formula, space group, case, theory, remark, result
amorphous 1:2:1 indium-gallium-zinc oxide, -, "Ga atom (bonded to 4 O; 3.33 Å from the defect) at interstitial H (charge -1; as a hydroxyl; nearest metals Zn at 2.3 Å, Ga at 2.6 Å, In at 2.7 Å, In at 2.7 Å and In at 2.8 Å)", DFT (r2SCAN), "not checked against measurements; a learned potential made the glass; metals trap two of the electrons, and in HSE06 such forms are almost never as stable as charge +1; includes a lasting rearrangement of the glass; without the cell's charged background, about 0.2 eV higher per unit of positive charge; with the core hole its sign may differ", "initial-state Ga 1s core-level binding energy shift relative to the Ga average in the defect-free film 0.38 eV; Ga 1s binding energy shift without final-state effects, relative to the same atom in the absence of the defect -0.07 eV"
dinickel silicide (Ni2Si), "Pnma, no. 62", "vacancy-mediated migration of platinum, Ni-substitutional, in a pair with V_Ni, axes chosen so that c > a > b", optB86b-vdW on r2SCAN geometries, not checked against measurements; activation energies built on it missed their lab check, Em along [010] 1.30 eV; upper bound on the migration barrier within the (100) plane 1.35 eV; upper bound on the migration barrier for three-dimensional diffusion 1.62 eV; energy of the highest solute–vacancy exchange transition state above the lowest-energy solute–vacancy pair 1.00 eV
SiH2I2* → SiHI2* + H* on the Si-terminated Mo5Si3(110) surface, -, -, r2SCAN+rVV10//rev-vdW-DF2, the same calculation in rev-vdW-DF2 missed its lab check; it probably has a faster way to split; further bonds break past the saddle, activation barrier relative to the adsorbed reactant 0.97 eV; energy of the activated complex relative to the reactant in the gas phase -1.13 eV
electron-attachment-induced CO loss from gas-phase Mn(SiH3)(CO)5 giving Mn(SiH3)(CO)4⁻, -, -, PBE0-D3(BJ)//ωB97X-D3(BJ), not checked against measurements, thermodynamic threshold (T = 0 K) -0.68 eV
Ir(111) (clean), -, "band of the skeletal bend at CH bonded to two C and Ir (mixed with the antisymmetric Ir-C stretch of CH bonded to two C and Ir; the 3rd highest in wavenumber of 4 such; one mode per cell) at the reacting site after the step RuCp2 → Ru(C5H5)* + C5H5*, supercell cross-section 1.0 nm²", rev-vdW-DF2, such values missed their lab check in r2SCAN+rVV10; the product may have lower forms, band position (harmonic approximation) 585 cm^-1
monoclinic HfO2, P21/c, "Zr on Hf's site next to Zr on Hf's site, charge -1, spin 1/2, about C1 symmetry, nucleus: Hf with 7 O at 2.04 to 2.26 Å, 3.56 Å from the atom with the most spin", hybrid DFT (HSE06), hardly checked against measurements for such a metal; the isotropic part lacks core polarization, isotropic component of the ¹⁷⁷Hf hyperfine tensor 9.09 MHz; axial part (A∥ − A_iso)/2 of the ¹⁷⁷Hf hyperfine tensor -0.32 MHz
amorphous oxide of In and Ga in the atomic ratio 1:5, -, "Ga atom (bonded to 5 O at 1.85 to 2.30 Å), quenched structure 6, no defects", r2SCAN with semicore states, "such values missed their lab check; a learned potential made the glass; the sign means little, as η is near 1", NQCC C_Q for Ga-71 -10.7 MHz
hafnium zirconate (HfZrO4), "Pc, no. 7", "silicon incorporated on the hafnium sublattice, spin magnetic moments of 1 and 0 μB in charge states +1 and 0, respectively", DFT (r2SCAN), it has rearranged away from the named sites; such values missed their lab check, "effective phonon energy at charge +1, +1/0 configuration coordinate 27 meV; Franck–Condon relaxation energy in charge state 0 after a vertical transition from charge state +1 1.40 eV; dimensionless Huang–Rhys coupling constant S for the defect relaxing in charge state 0 from its charge +1 geometry 43; effective phonon energy at charge 0, +1/0 configuration coordinate 28 meV; spectral width of the emission at T = 0 K (e⁻ capture, initial q = +1) 0.59 eV"
"pyridine adsorbed on hydroxylated α-Al2O3(1-102), with 4.1 terminal OH and 4.1 bridging OH per nm²", -, 0.82 intact molecules per nm², RPBE-D3//r2SCAN+rVV10, not checked against measurements, ΔE_ads (negative means binding) -1.39 eV
nickel (Ni), "Fm-3m, no. 225", "[010] step on the (100) surface, no reconstruction, monolayer-high", LDA on rescaled PBEsol geometries, not checked against measurements; not resolved from the numerical error, step-step repulsion strength A (energy per length A/w² at step spacing w) 42 meV Å
SiHMe3 adsorbed on bare wurtzite ZnO(10-10), -, "coverage 0.75 per nm², intact", ωB97M-V//r2SCAN+rVV10, "not checked against measurements; at best metastable, as a reacted form is lower in r2SCAN+rVV10", ΔE_ads (negative means binding) -0.88 eV
"one Cs atom on suspended single-layer h-BN with a 21.8° tilt GB made of 5-7 rings, N-N bonded", -, -, rev-vdW-DF2 on r2SCAN+rVV10 geometries, not checked against measurements, through-plane migration barrier across the sheet from the deepest site 9.24 eV